Computed values

Calculations on the gas-phase reaction ReCp(vtms)(CO)2 → ReCp(CO)2 + SiMe3(vinyl) (vtms: vinyltrimethylsilane) with PBE0-D3(BJ) yield a minimum Re-C distance to the leaving ligand in the reactant of 2.206 angstrom, a maximum Re-C distance to the leaving ligand in the reactant of 2.250 angstrom, a Σ(Wiberg-Mayer bond orders) to the leaving ligand of 1.04, an atoms-in-molecules (AIM) charge on the leaving ligand in the reactant of -0.24 e and an electronic bond dissociation energy without fragment relaxation of 323 kJ/mol.